Calculated properties

1. TiFePt2(111) slab in P4/mmm: r2SCAN vacuum work function 4.82 eV
2. Fe3Al2Ge(10-10) slab in P63/mmc: r2SCAN vacuum work function 4.61 eV
3. FeCo4Ni7(122) slab in P-1: r2SCAN vacuum work function 4.98 eV
4. Heusler Co2TiGe(331) slab: r2SCAN vacuum work function 3.90 eV
5. ZrTaSb(001) slab in I4/mmm: r2SCAN vacuum work function 3.19 eV
6. Sr3TlN(30-31) slab in P63/mmc: r²SCAN+rVV10 vacuum work function 2.73 eV
7. Ti3Zn2N(310) slab in P4132: r2SCAN vacuum work function 3.97 eV
8. ScZr2N3 in P-3m1, (10-13) surface: r2SCAN vacuum work function 2.28 eV